Calculated properties

Q: What does HSE06 on r2SCAN geometries give for a Ga atom (bonded to 4 O; 3.86 Å from the defect) at interstitial H (charge -1; as a hydroxyl; nearest metals Ga at 2.4 Å, Ga at 2.5 Å, Zn at 2.5 Å, Zn at 3.2 Å and In at 3.4 Å) in amorphous InGaZnO4 of low density (4.75 g/cm³) (remark: such values missed their lab check; a learned potential made the glass; metals trap two of the electrons, and in HSE06 such forms are almost never as stable as charge +1; includes a lasting rearrangement of the glass)?
A: The quadrupole interaction constant C_Q of the ⁷¹Ga nucleus is 27.9 MHz.